Simulation summary

r2SCAN meta-GGA run on RhSiS in P21/c finished: DOS within ~0.4 eV of EF = 0.181 states/eV per atom
r²SCAN+D3(BJ) run on Hf2Sn3Te10 in C2/m finished: DOS within ~0.4 eV of EF = 0.398 states/eV per atom